First-principles data

| formula | space group | theory | remark | largest on-site spin moment [Bohr magnetons] |
|---|---|---|---|---|
| W2MoCrN4 | P-62m | HSE06 | doubtful | 2.438 |